First-principles data

crystal; symmetry; theory; volume [Å³ per atom]
Au6CdBi; Pmm2; HSE06; 19.3